1. SrCaSn (Pnma), start: r²SCAN: GW (G₀W₀@r²SCAN) theoretical VBM–CBM gap 0.82 eV
2. B2 ScIr (Pm-3m), pair: Ir Sc: PET-MAD, in a cluster expansion on structures that the potential relaxed and DFT didn't antisite fraction at 1000 K from an MLIP-based cluster expansion 0.0 %
3. LiO₂RbZn (I4̄m2): r²SCAN magnetization M 0.00 μB/atom
4. PtSiTi (Pnma): r²SCAN heat of formation -1.07 eV atom⁻¹
5. F₂OTi (C2/m): r²SCAN heat of formation -3.50 eV atom⁻¹
6. KNa(OCN)2 (R3m): r²SCAN magnetization M 0.00 μB/atom
7. Cd₂Hg₂Sr (I4/mmm): r²SCAN+rVV10, from the optical spectrum conduction-electron plasma energy 6.46 eV
8. InRhTe2 (P-3m1): r²SCAN+rVV10 cell volume per atom 25.8 Å³ per atom
9. Li₂PtSb (F4̄3m): PBEsol calculated density 8.88 g/cm³, DOS(E_F) 0.31 per eV per atom
10. BiLa₃ (Pm3̄m): r²SCAN magnetization M 0.00 μB/atom
11. H₄SnTh₂ (I4/mcm): r²SCAN calculated density 9.79 g/cm³, energy above the convex hull of competing phases -17 meV per atom, energy of cohesion 4.10 eV atom⁻¹, DOS(E_F) 0.41 per eV per atom
12. Mg₂PdSr (Cmcm): r²SCAN solar absorptivity of a planar surface 28 %, localized surface plasmon resonance quality factor −ε_1/ε_2 at 300 nm 0.86, reflectance R at λ = 300 nm 51 %, light transmittance τ_v of a layer of thickness 10 nm under daylight illumination 45 %
13. I₃SnTl (Cmcm): r²SCAN+rVV10 heat of formation -0.61 eV atom⁻¹
14. BaCl₂N₂Sr₃ (R3m): r²SCAN+rVV10 static dielectric constant 16.1
15. AsSb (R3m): r²SCAN+rVV10 magnetization M 0.00 μB/atom
16. CaRh2As2 (I4/mmm): r²SCAN heat of formation -0.84 eV atom⁻¹
17. Y3Sc3ReTe2 (P-62m): r²SCAN degree of current spin polarization (negative when minority-spin dominated) 0.0 %, lowest Drude plasma frequency in any crystal direction 1.64 eV, largest plasma energy ħω_p along any direction 1.97 eV, ρ_0λ 38.4 10⁻¹⁶ Ω m², resistivity times electron mean free path along the axis where the product is smallest 28.8 10⁻¹⁶ Ω m², resistivity–mean free path product along the least favorable axis 46.2 10⁻¹⁶ Ω m²
18. BiO₆Sr₂Ta (P2₁/c): HSE06 magnetization M 0.00 μB/atom
19. GeSe₄Sr₂ (Ama2): r²SCAN+rVV10 electron effective mass m* 0.48 m0
20. Zn2InGaO5 (P63/mmc): HSE06 heat of formation -1.69 eV atom⁻¹
21. Bi₃Br₃O₂S (P4mm): r²SCAN+rVV10 cell volume per atom 24.2 Å³ per atom
22. BiGe₂Se₆Tl (P1): r²SCAN+rVV10 cell volume per atom 28.8 Å³ per atom
23. Cd5Te4I2 (Cm): HSE06 theoretical VBM–CBM gap 1.95 eV
24. Cd₅O₂₀PbTi₇ (P1): HSE06 theoretical smallest direct band-gap energy E_g,dir 3.30 eV, theoretical band gap with SOC 2.99 eV